DFT results

Within DFT (PBE), a sheet of AsSbSeTe2 is found to have an ionization potential of 4.95 eV. Within DFT (PBE), an isolated sheet of InYSe2Cl2 (constrained to the YInTe2Cl2 lattice) (remark: doubtful) is found to have an ionization potential of 6.60 eV. Within SCAN, an isolated sheet of SnMg3O4 (remark: doubtful) is found to have an ionization potential of 5.43 eV. Within DFT (PBEsol), an isolated sheet of WS2 (uniaxial strain ε_yy = +0.5%, y in-plane and ⊥ shortest lattice vector) is found to have an ionization potential of 5.71 eV. A sheet of SnO was studied in HSE06 hybrid DFT, where its ionization potential equals 6.08 eV. Within WC, an isolated sheet of GeTe (biaxially strained in plane by +1%) is found to have an ionization potential of 4.34 eV. An isolated sheet of Ti2S3Se was studied in DFT (PBE) (remark: doubtful), where its ionization potential equals 6.38 eV. Within DFT (PBE), an isolated sheet of GeSb2Te4 (constrained to the SnSb2Te4 lattice) is found to have an ionization potential of 5.04 eV. Within r2SCAN meta-GGA, an isolated sheet of SnSe2 is found to have an ionization potential of 6.28 eV. Within r2SCAN meta-GGA, an isolated sheet of CdCl2 (biaxially strained in plane by +2%) is found to have an ionization potential of 8.44 eV. Within rev-vdW-DF2, an isolated sheet of Ga6Se5S (remark: doubtful) is found to have an ionization potential of 6.03 eV. Within DFT (PBEsol), an isolated sheet of BiSbTe3 (+1.5% in-plane uniaxial strain perpendicular to the shortest lattice vector, other dimensions fixed) is found to have an ionization potential of 5.20 eV. Within optB88-vdW, an isolated sheet of SnPbO2 (+2% in-plane uniaxial strain perpendicular to the shortest lattice vector, other dimensions fixed) is found to have an ionization potential of 4.81 eV. Within DFT (PBEsol), an isolated sheet of SnHfS4 is found to have an ionization potential of 6.62 eV. An isolated sheet of BiSbI6 was studied in revPBE, where its ionization potential equals 6.35 eV. A sheet of WMoSe4 was studied in DFT (PBEsol), where its ionization potential equals 5.28 eV. An isolated sheet of Ti4S4Te3Se was studied in HSE06 hybrid DFT (remark: doubtful: the k-points may have missed a band edge, or a crossing of bands), where its ionization potential equals 4.70 eV. An isolated sheet of ZnMgAsCl was studied in PBE+U (remark: doubtful), where its ionization potential equals 4.86 eV. Within PBE0, an isolated sheet of GeBiInTe4 (biaxially strained in plane by -1%) (remark: doubtful) is found to have an ionization potential of 5.47 eV. An isolated sheet of ZrHfS2Se2 was studied in HSE06@PBE (remark: doubtful), where its ionization potential equals 6.31 eV. Within r2SCAN meta-GGA, a sheet of TiBr3 is found to have an ionization potential of 5.55 eV. Within RPBE, an isolated sheet of MoWS4 (biaxially strained in plane by -0.75%) is found to have an ionization potential of 5.63 eV. Within DFT-LDA, an isolated sheet of Zn2NBr (biaxially strained in plane by +1%) is found to have an ionization potential of 4.25 eV. An isolated sheet of HfSSe (biaxially strained in plane by +2.4%) was studied in HSE06@PBE (remark: doubtful), where its ionization potential equals 6.45 eV. Within PBE+U, a sheet of ZrMo2O8 (+0.8% uniaxial strain in its plane, at right angles to a shortest lattice vector) is found to have an ionization potential of 8.78 eV. An isolated sheet of GeBi2Te4 (-1% uniaxial strain along the shortest lattice vector) was studied in PW91, where its ionization potential equals 5.13 eV. An isolated sheet of Zr3Cl4F2 was studied in r2SCAN meta-GGA, where its ionization potential equals 4.20 eV. Within r2SCAN meta-GGA, an isolated sheet of ScTeCl is found to have an ionization potential of 7.25 eV. Within DFT (PBEsol), a sheet of W2MoS3Se3 (+2.4% uniaxial strain in its plane, at right angles to a shortest lattice vector) (remark: doubtful) is found to have an ionization potential of 5.40 eV. An isolated sheet of Sc2PCl2I (biaxially strained in plane by +3%) was studied in HSEsol, where its ionization potential equals 5.24 eV. Within DFT (PBE), an isolated sheet of As2STe2 (remark: doubtful) is found to have an ionization potential of 5.91 eV. Within r2SCAN meta-GGA, an isolated sheet of Pt2SSe3 (remark: doubtful) is found to have an ionization potential of 5.91 eV.